PBEsol + spin-orbit coupling + Landauer transport run on [1-100]-tilt symmetric grain boundary on (11-25) in hcp-Os (remark: the same calculation in r2SCAN missed its lab check) finished: area-specific resistance = 0.909 fΩ m², average reflection probability R = 56.4 %, Landauer–Büttiker conductance per unit area = 0.6206 ×10¹⁵ S/m²
LAK + Landauer transport run on Σ25 (430)[001] symmetric tilt grain boundary in bcc Nb (remark: the same calculation in r2SCAN missed its lab check) finished: area-specific resistance = 0.487 fΩ m², average reflection probability R = 47.4 %, Landauer–Büttiker conductance per unit area = 0.9740 ×10¹⁵ S/m²
PBEsol + Landauer transport run on 15 atomic planes of N-terminated cubic (rock-salt) TiN(111) sandwiched between two fcc Ir(111) electrodes, lowest layer named first, shared in-plane supercell holding 16:13:16 surface cells, peak strain 0.5%, angle between close-packed rows across the lower interface 14°, across the upper 14°, metal on the two sides in twinned orientations (remark: the same calculation in r2SCAN missed its lab check on sharp joins of pure metals; an idealized interface; a lower structure may exist) finished: area-specific resistance = 2.42 fΩ m², average reflection probability R = 82.2 %, Landauer–Büttiker conductance per unit area = 0.3391 ×10¹⁵ S/m²
LAK + Landauer transport run on Σ55 (756)[11-2] symmetric tilt grain boundary in bcc W (remark: the same calculation in r2SCAN missed its lab check) finished: area-specific resistance = 1.58 fΩ m², average reflection probability R = 53.8 %, Landauer–Büttiker conductance per unit area = 0.3395 ×10¹⁵ S/m²
PBEsol + Landauer transport run on (501)[010] symmetric tilt grain boundary in θ-CuAl2 (remark: the same calculation in r2SCAN missed its lab check on pure metals' clean boundaries; may include another fault beside the boundary) finished: area-specific resistance = 0.986 fΩ m², average reflection probability R = 48.8 %, Landauer–Büttiker conductance per unit area = 0.4954 ×10¹⁵ S/m²
LAK + Landauer transport run on the asymmetric 70.5° tilt grain boundary about [110], (0 0 1)/(-2 2 1) in fcc Cu (remark: the same calculation in r2SCAN missed its lab check; a lower structure may exist) finished: area-specific resistance = 0.125 fΩ m², mean electron reflectivity seen from the (0 0 1) grain = 11.3 %, mean electron reflectivity seen from the (-2 2 1) grain = 13.3 %, Landauer–Büttiker conductance per unit area = 0.9830 ×10¹⁵ S/m²
r2SCAN + Landauer transport run on Si-terminated fluorite CoSi2(111) / CsCl-type IrAl(110) junction, listed from the bottom up, strained by up to 2.3%, each crystal's close-packed rows turned from the last one's by 9° (remark: this method missed its lab check on sharp joins of pure metals; an idealized interface) finished: area-specific resistance = 5.57 fΩ m², mean electron reflectivity (incidence from the lower CoSi2) = 84.2 %, R̄ for electrons incident from the upper IrAl = 59.2 %, Landauer–Büttiker conductance per unit area = 0.1287 ×10¹⁵ S/m²
r2SCAN + Landauer transport run on 78.6° [110] (0 0 1)/(-7 7 2) ATGB in RuAl (CsCl structure) (remark: this method missed its lab check on pure metals' clean boundaries; a form of nearly equal energy has another resistance) finished: area-specific resistance = 1.51 fΩ m², mean electron reflectivity seen from the (0 0 1) grain = 65.2 %, mean electron reflectivity seen from the (-7 7 2) grain = 67.9 %, Landauer–Büttiker conductance per unit area = 0.4416 ×10¹⁵ S/m²
r2SCAN + Landauer transport run on Al-rich (1 1 1) antiphase boundary with displacement vector 1/2[1 -1 1] in CsCl-type OsAl (remark: this method missed its lab check on pure metals' clean boundaries) finished: area-specific resistance = 1.37 fΩ m², average reflection probability R = 65.4 %, Landauer–Büttiker conductance per unit area = 0.4782 ×10¹⁵ S/m²
r2SCAN + Landauer transport run on bcc-Mo(110)/Mo2O5/bcc-Mo(110) with a roughly 4 Å melt-quenched Mo2O5 layer, ensemble mean of 3 small samples, stack listed upward from the bottom, close-packed rows parallel (remark: this method missed its lab check on sharp joins of pure metals; a learned potential made the glass; the film has reacted with the leads) finished: area-specific resistance = 3.58 fΩ m²
PBEsol + Landauer transport run on Ti substituting for Si at the asymmetric 82° grain boundary (-1 3 -2)/(-1 0 1) in C54 TiSi2, lowest arrangement found, 2.48 antisite atoms per nm², with a the shortest axis and c the longest (remark: the same calculation in r2SCAN missed its lab check on pure metals' clean boundaries) finished: area-specific resistance = 1.94 fΩ m², mean electron reflectivity seen from the (-1 3 -2) grain = 54.7 %, mean electron reflectivity seen from the (-1 0 1) grain = 55.8 %, Landauer–Büttiker conductance per unit area = 0.2848 ×10¹⁵ S/m²
LAK + Landauer transport run on hcp Re (31-44) twin boundary (remark: the same calculation in r2SCAN missed its lab check) finished: area-specific resistance = 1.49 fΩ m², average reflection probability R = 63.1 %, Landauer–Büttiker conductance per unit area = 0.4223 ×10¹⁵ S/m²
PBEsol + Landauer transport run on bcc-W(110)/TaN/bcc-W(110) with a roughly 5 Å melt-quenched TaN layer, best of 3 small samples by total energy, bottom/middle/top order, close-packed rows ∥ close-packed rows (remark: the same calculation in r2SCAN missed its lab check on sharp joins of pure metals; a learned potential made the glass; the film has reacted with the leads) finished: area-specific resistance = 3.35 fΩ m², average reflection probability R = 74.9 %, Landauer–Büttiker conductance per unit area = 0.2235 ×10¹⁵ S/m²
LAK + Landauer transport run on Si-rich antiphase boundary on (0 0 1) with displacement vector 1/3[0 0 -1] in C11b WSi2 (remark: the same calculation in r2SCAN missed its lab check on pure metals' clean boundaries; sensitive to the cell, as the crystal has few channels) finished: area-specific resistance = 3.49 fΩ m², average reflection probability R = 30.6 %, Landauer–Büttiker conductance per unit area = 0.08777 ×10¹⁵ S/m²
PBEsol + Landauer transport run on the Σ73 (830)[001] symmetric tilt grain boundary in fcc Ir (remark: the same calculation in r2SCAN missed its lab check) finished: area-specific resistance = 0.742 fΩ m², average reflection probability R = 60.4 %, Landauer–Büttiker conductance per unit area = 0.8140 ×10¹⁵ S/m²
r2SCAN + Landauer transport run on Σ41 (540)[001] symmetric tilt grain boundary in fcc Al (remark: this method missed its lab check) finished: area-specific resistance = 0.296 fΩ m², average reflection probability R = 28.8 %, Landauer–Büttiker conductance per unit area = 0.9749 ×10¹⁵ S/m²